{"compound": "LaPdHg", "space_group": "P-62m", "method": "DFT (PBEsol)", "density of states within about 0.2 eV of the Fermi level [states/eV per atom]": 0.680}
{"compound": "AuCu4Sn3", "space_group": "Pmm2", "method": "r²SCAN+SOC", "density of states within about 0.4 eV of the Fermi level [states/eV per atom]": 0.385}